DFT results

We ran PET-OMat-S (machine-learned potential) on Hf₂Zr₃NbN₆ (No. 156) (under +3.6% shear between [1-100] and [0001]) and found that its strain energy is 5.306 meV atom⁻¹ and its τ is 4.023 GPa.
When ordered Sn₀.₅Ge₂.₅N₄ (No. 216) (ε = +1.6% along [001], all other strain components zero) is calculated with DFT-PBE, the strain energy is 2.262 meV atom⁻¹ and the applied uniaxial stress (σ > 0 for tension) is 4.779 GPa.
When BaCu2S2 (I4/mmm) (+2% uniaxial strain along [100], other dimensions held) is calculated with PBE+D3, the strain energy is 3.162 meV atom⁻¹ and the applied uniaxial stress (σ > 0 for tension) is 2.613 GPa.
When BaPI (No. 9) (biaxial ε∥ = +1.6%, (010) plane) is calculated with PET-OMat-S (machine-learned potential), the strain energy is 2.329 meV atom⁻¹ and the ⟨σ∥⟩ (tension positive) is 0.642 GPa.